GGA-PBE predicts that NiPdSi$_{2}$ [Pmn2$_{1}$] (-0.5% biaxial strain in the (100) plane) has a calculated band-gap energy of 0.0 eV.
SevenNet-l3i5 (machine-learned potential) predicts that Hf$_{2}$Pb$_{3}$C$_{3}$Sn$_{2}$ [R3m] has a lowest zone-centre optic mode frequency (negative when imaginary) of -46.01 1/cm.